Computed values

| Compound | Space group | System | Method | Remark | DOS near EF (about ±0.4 eV) [states/eV per atom] | DOS spin polarization near EF [%] | Total spin moment per cell [μB] | Highest spin moment of any atom [μB] |
|---|---|---|---|---|---|---|---|---|
| NiPdCo | #156 | Mn_{Ni}, 25% Mn | PBEsol | doubtful | 1.145 | -50.53 | 13.49 | 3.323 |